First-principles data

With r2SCAN ΔSCF on r2SCAN+rVV10 geometries, we obtain for a C atom (in C3H6O2; bonded to 2 O and C, and to C of the surface) of reacted EtCOOH (turned into C4H9O2 (with CH3 from the slab, on Si)) on α-cristobalite SiO2(101) surface with 2.4 OSi(CH3)3 and 2.4 OH groups per nm² (coverage 0.61 per nm²) (remark: not checked against measurements; one of several forms of this termination; other products may be lower) a core-level C 1s binding-energy shift (relative to C bonded to 2 O and C in gaseous EtCOOH) of -2.37 eV, an initial-state part of the C 1s shift (relative to C bonded to 2 O and C in gaseous EtCOOH) of -0.87 eV and a final-state (screening) part of the C 1s shift (relative to C bonded to 2 O and C in gaseous EtCOOH) of -1.50 eV.